Calculated properties

Task: estimate the rev-vdW-DF2 result for the reaction Ru(cyclo[C(CH2CH2)CHCHCHCH])(dmpd)* → Ru(dmpd)* + cyclo[C(CH2CH2)CHCHCHCH]* on Ru(10-11) (dmpd: 2,4-dimethylpentadienyl).
Answer: Ru-C separation at the saddle point for the dissociating bond 2.50 Å, rigid-slab imaginary frequency at the first-order saddle point, given as a positive number 198 cm-1, Bader charge on the adsorbate in the transition state (net) -0.95 e and ΔZPE‡ (forward) -0.02 eV